Calculated properties

HSE06 hybrid DFT gives HfZr3O8 (space group P-1) a calculated energy band gap of 5.29 eV.

GW (G0W0@r2SCAN) predicts that Ba2 F24 P1 V3 (space group R3m) has a calculated energy band gap of 6.85 eV.

r2SCAN meta-GGA gives Ge3 N4 Zn3 (space group P-3m1) a calculated energy band gap of 0.00 eV.

HSE06 hybrid DFT gives Cu4 Fe2 O5 (space group C2) a calculated energy band gap of 2.29 eV.